SiF4 (silicon tetrafluoride) (space group I-43m, #217), at 6 GPa / r2SCAN / calculated bandgap 9.01 eV
orthorhombic chromium monoboride / r2SCAN / near-Fermi-level density of states (DOS, window half-width ≈ 0.2 eV) 0.604 states/eV per atom / mean Fermi speed 3.608 10⁵ m/s
Ni8Al3B (space group P422, #89) / MACE-MPA-0 (machine-learned potential) / lowest optical phonon frequency at Γ (imaginary shown as negative) 53.53 cm^-1
Lu3CuO6 (space group P-1, #2), +3% axial strain in the [100] direction / PBEsol / energy relative to the unstrained structure 5.372 meV atom⁻¹ / longitudinal stress in uniaxial tension (+) or compression (−) 4.664 GPa
La2NiRhGe6 (space group Amm2, #38) / MACE-MPA-0 (machine-learned potential) / volume 19.7 Å3/atom
Pb2SeTe (space group P-3m1, #164) / PBEsol / volume 38.3 Å3/atom
In4P3As (space group R-3m, #166) / HSE12s (remark: without LO-TO splitting) / ω_max(Γ) 261 cm^-1
spinel silicon nitride, +4.5% strain along the [111] axis, no transverse cell relaxation / PBEsol / calculated bandgap 2.80 eV [experiment: unstrained Si3N4 (γ, spinel, Fd-3m): band gap = 5.05 eV]
TaAlRu3 (space group Cmcm, #63) / SevenNet-0 (machine-learned potential) / lowest optical phonon frequency at Γ (imaginary shown as negative) 22.10 cm^-1
GaSi3C3N (space group Pm) / BEEF-vdW / calculated minimum direct energy gap 3.324 eV
BTe (space group R3m, #160) / LDA / volume 20.0 Å3/atom
La2MgZnN (space group P4/mmm, #123) / SevenNet-l3i5 (machine-learned potential) / volume 22.8 Å3/atom